{"formula": "NiRhAuSn", "sg": "F4̄3m, No. 216", "xc": "r²SCAN", "mean net atomic charge of Ni from Bader analysis [e]": 0.08, "mean net atomic charge of Rh from Bader analysis [e]": -0.37, "mean net atomic charge of Au from Bader analysis [e]": -0.44, "mean net atomic charge of Sn from Bader analysis [e]": 0.72}
{"formula": "ScZr₂FeCu₂Al₃", "sg": "Amm2, No. 38", "xc": "r²SCAN", "remark": "metallic, and in good metals electrons carry most of the heat", "B/G ratio": 2.05, "speed of sound (longitudinal) [km s⁻¹]": 5.93, "transverse sound velocity [km s⁻¹]": 3.23, "average sound velocity [km s⁻¹]": 3.60, "characteristic Debye temperature Θ [K]": 421, "lower limit of lattice thermal conductivity [W/m·K]": 1.1}
{"formula": "SrCu2Ga", "sg": "P63/mmc", "xc": "r²SCAN", "ε″ (interband, 0.5 eV)": 42, "ε″ (interband, 0.75 eV)": 18, "ε″ (interband, 1 eV)": 12, "ε″ (interband, 1.25 eV)": 13, "ε″ (interband, 1.5 eV)": 11, "ε″ (interband, 2 eV)": 6.9}
{"formula": "ZrTaNbIr", "sg": "F4̄3m, No. 216", "xc": "r²SCAN", "occupation n_5d per Ir atom": 7.8, "barycentre of the filled part of the Ir 5d band referenced to the Fermi energy [eV]": -3.43}
{"formula": "TiRhPtZn", "sg": "F4̄3m, No. 216", "xc": "r²SCAN", "free-carrier plasma energy without interband screening [eV]": 4.43, "position of the lowest plasmon resonance [eV]": 12.80, "solar energy absorption of an opaque layer [%]": 48, "luminous transmittance T_lum for a 10 nm thin film [%]": 28, "⟨ε_2^inter⟩ (800–2500 nm)": 26}
{"formula": "CaSnP4O12", "sg": "C2/c", "xc": "r²SCAN", "r2SCAN band gap without spin-orbit coupling [eV]": 4.64}
{"formula": "CsMgAsS₃", "sg": "P2₁/m, No. 11", "xc": "r2SCAN+rVV10", "effective mass of holes in the b direction [m₀]": 0.48, "m* of holes at 3° from the a-axis [m₀]": 2.9, "effective hole mass along a direction tilted 3° from the normal to the a–b plane [m₀]": 16}
{"formula": "PbZnBP₂O₉", "sg": "P1̄, No. 2", "xc": "r²SCAN", "300 K effective density of valence-band states N_V [per cm³]": 2.2e+20, "energy separation to the next valence band of the same spin [eV]": 0.01, "energy separation between the spin-up and spin-down valence-band maxima [eV]": 0.06}
{"formula": "Ti₃Pd₆Sn", "sg": "P1̄, No. 2", "xc": "r²SCAN", "N(E_F) [per eV per atom]": 0.57}
{"formula": "Ag₂Au₂Bi", "sg": "C2/m, No. 12", "xc": "r²SCAN", "occupation n_4d per Ag atom": 9.9, "barycentre of the filled part of the Ag 4d band referenced to the Fermi energy [eV]": -4.75, "occupation n_5d per Au atom": 9.8, "barycentre of the filled part of the Au 5d band referenced to the Fermi energy [eV]": -4.36, "occupation n_6s per Bi atom": 1.9, "barycentre of the filled part of the Bi 6s band referenced to the Fermi energy [eV]": -11.08}
{"formula": "Mg3Cu2Zn7", "sg": "R-3m", "xc": "r²SCAN", "average Bader volume of Mg [Å^3]": 6.7, "average Bader volume of Cu [Å^3]": 16.6, "average Bader volume of Zn [Å^3]": 18.7}
{"formula": "NdNi₂Sn₂", "sg": "I4/mmm, No. 139", "xc": "r²SCAN", "remark": "4f levels left out", "theoretical bandgap energy [eV]": 0.00}